Simulation summary

- Ti2TaNb3 (P-1), (010) surface, 16.0 Å film: HSE06 hybrid DFT calculated energy band gap 0.00 eV
- CsLuTe2(11-20) slab (P63/mmc), d_slab = 11.0 Å: PET-OMat-S (machine-learned potential) surface formation energy 0.31 J/m^2
- Rh8Pt (I4/mmm): HSE06 hybrid DFT (remark: doubtful: it includes the strain energy of another functional's geometry) E_form -0.01 eV atom⁻¹
- Pb6SbSnS8 (P1), far pair: SevenNet-l3i5 (machine-learned potential) defect pairing energy (negative when pairing is favourable) 0.172 eV
- BeZn2Te3(11-20) slab (P3m1), d_slab = 6.3 Å: HSE06 hybrid DFT calculated energy band gap 2.25 eV
- Ta3Nb2TiC6 (P-1), neutral Ti-on-Ta antisite defect (Ti_Ta) (site 2 of 2), 24 atoms per supercell, pure elements as reference: PET-OMat-S (machine-learned potential) E_f -0.62 eV
- MgCd2SSe2(100) slab (Cmc21), d_slab = 12.6 Å: DFT (PBEsol) E_vac − E_CBM 4.28 eV
- RbLiPdF6(11-20) slab (P312), d_slab = 7.9 Å: BEEF-vdW E_vac − E_CBM 7.45 eV
- L12 Ni3In, Be at the Ni position (Be_Ni), 1/24 substitution: BEEF-vdW DOS near E_F (about ±0.4 eV) 1.084 states/eV per atom, spin polarisation of the electronic states near the Fermi level -19.08 %, net magnetic moment of the simulation cell (spin only) 3.338 μ_B, maximum atom-resolved spin moment 0.240 μ_B
- MgNi2Cu3(0001) slab (R-3m), d_slab = 18.8 Å: DFT (PBEsol) surface formation energy 1.30 J/m^2
- ZrAuGa(110) slab (F-43m), d_slab = 4.4 Å: DFT (PBEsol) work function 4.06 eV
- MnCo4 (I4/m), (100) surface, 8.2 Å film: r2SCAN meta-GGA work function 4.08 eV
- Fe3Co3Ni (I4mm): PET-OMat-S (machine-learned potential) cell volume per atom 11.4 Å3/atom
- CaO2 (Pa-3): r2SCAN meta-GGA E_form -2.14 eV atom⁻¹ [experiment: CaO2 (tetragonal, I4/mmm): formation enthalpy = -659 kJ/mol, or -2.28 eV/atom]
- La2Y6AgAu3 (I4mm): DFT (PBEsol) DOS near E_F (about ±0.4 eV) 1.040 states/eV per atom, isotropic shear modulus μ (Hill approximation) 27.65 GPa, E_Hill 70.78 GPa, excess enthalpy over a mechanical mixture of P4/mmm LaY3Ag2 and P4/mmm LaY3Au2 -1.862 meV atom⁻¹, Poisson's ratio from the Hill-averaged bulk and shear moduli 0.280, v_L (polycrystal) 3.354 km s⁻¹
- Zr3NbS8 (R-3m), 2D sheet, thickness of 2 layers: rVV10 work function 5.57 eV